Calculated properties

| crystal | system | functional | remark | (+1/0) charge transition level above the VBM of orthorhombic Hf$_{0.5}$Zr$_{0.5}$O$_{2}$ [eV] | transition level below conduction band of orthorhombic Hf0.5Zr0.5O2 (+1/0) [eV] | E$_{t}$ − E$_{v}$ (+1/0), a-SiO$_{2}$ [eV] | E$_{C}$ − E$_{t}$ (+1/0, a-SiO$_{2}$) [eV] | (0/-1) charge transition level above the VBM of orthorhombic Hf$_{0.5}$Zr$_{0.5}$O$_{2}$ [eV] | transition level below conduction band of orthorhombic Hf0.5Zr0.5O2 (0/-1) [eV] |
|---|---|---|---|---|---|---|---|---|---|
| O vacancy near the o-Hf$_{0.5}$Zr$_{0.5}$O$_{2}$(100)/a-SiO$_{2}$ interface | 3.0 Å from interface 1 on the o-Hf$_{0.5}$Zr$_{0.5}$O$_{2}$ side, site with 2 Hf and 2 Zr neighbours | HSE06 | one site in one model; this method missed its lab check | 4.14 | 1.43 | 4.74 | 2.73 | 5.08 | 0.48 |